HSE06+rVV10 on r2SCAN+rVV10 geometries run on individual Fe atom on a free-standing graphene membrane with one C vacancy, its 3 undercoordinated neighbours replaced by N (remark: the same calculation in r2SCAN+rVV10 missed its lab check) finished: binding energy (at its deepest site, against the free atom, positive if bound) = 3.95 eV, energy relative to the free atom (at the transition state for passing through) = -2.19 eV, energy relative to an adatom on the pristine sheet (at its deepest site) = -3.82 eV, energy relative to an adatom on the pristine sheet (at the transition state for passing through) = -2.05 eV
rev-vdW-DF2 run on isolated Ta atom on defective free-standing ML 1H-TaS2 (one V_S, upper S sublayer) (remark: the same calculation in r2SCAN+rVV10 missed its lab check) finished: binding energy (at its deepest site, against the free atom, positive if bound) = 6.86 eV, energy relative to the free atom (at the transition state for passing through) = -4.81 eV, energy relative to bulk Ta (at its deepest site) = 1.40 eV, energy relative to bulk Ta (at the transition state for passing through) = 3.44 eV, energy relative to an adatom on the pristine sheet (at its deepest site) = 0.48 eV, energy relative to an adatom on the pristine sheet (at the transition state for passing through) = 2.52 eV
HSE06+rVV10 on r2SCAN+rVV10 geometries run on Y atom adsorbed on free-standing defective graphene with a tetravacancy, one C and its first-neighbour shell being absent (remark: the same calculation in r2SCAN+rVV10 missed its lab check) finished: binding energy (at its deepest site, against the free atom, positive if bound) = 5.90 eV, energy relative to the free atom (at the transition state for passing through) = -4.85 eV, energy relative to an adatom on the pristine sheet (at its deepest site) = -4.21 eV, energy relative to an adatom on the pristine sheet (at the transition state for passing through) = -3.16 eV
RPBE on r2SCAN+rVV10 geometries run on one In atom on suspended single-layer 1H-MoTe2 with one O substituting for Te on the upper side (remark: the same calculation in r2SCAN+rVV10 missed its lab check) finished: binding energy (at its deepest site, against the free atom, positive if bound) = 1.08 eV, energy relative to the free atom (at the transition state for passing through) = 2.32 eV, energy relative to an adatom on the pristine sheet (at its deepest site) = -0.48 eV, energy relative to an adatom on the pristine sheet (at the transition state for passing through) = 2.92 eV
r2SCAN+rVV10 run on one Al atom on free-standing monolayer h-BN with a four-atom hole (one N and its three neighbours) (remark: this method missed its lab check) finished: binding energy (at its deepest site, against the free atom, positive if bound) = 9.00 eV, energy relative to bulk Al (at its deepest site) = -5.27 eV, energy relative to an adatom on the pristine sheet (at its deepest site) = -8.70 eV
RPBE on rescaled r2SCAN geometries run on NiAl in Pm-3m, N-O pair (N off-centre on a vacant Ni site and O off-centre on a vacant Ni site), CsCl type structure, 108-site supercell, 2.72 Å apart, on lattice sites 2.86 Å apart, sharing no host neighbours, N beside 1 Ni and 4 Al, O beside 4 Al (remark: not checked against measurements; may include binding to the vacancies beside the guests; the interaction reaches far, so further shells and periodic images may matter) finished: binding energy (positive if they attract) = 1.236 eV
RPBE on rescaled r2SCAN geometries run on aluminium (Al) in Fm-3m, #225, substitutional-interstitial Si-N pair (Si on the Al site), 108-atom host supercell (remark: not checked against measurements; takes r2SCAN's k-mesh correction, which is too large for this functional) finished: binding energy (of the most stable configuration found, positive if they attract) = 0.041 eV
HSE06+rVV10 on r2SCAN+rVV10 geometries run on single V atom on freestanding 1T-HfSe2 monolayer with two Se vacancies at nearest sites on opposite faces (remark: the same calculation in r2SCAN+rVV10 missed its lab check; the empty opening is metastable) finished: binding energy (at its deepest site, against the free atom, positive if bound) = 3.53 eV, energy relative to an adatom on the pristine sheet (at its deepest site) = -0.82 eV